Calculated properties

When IrNiCuAg4 (Cm) is calculated with vdW-DF-C09 (remark: doubtful: it includes the strain energy of another functional's geometry), the mixing energy relative to IrNiCu5 and IrNiAg5 in the Cm structure is 47.13 meV/atom.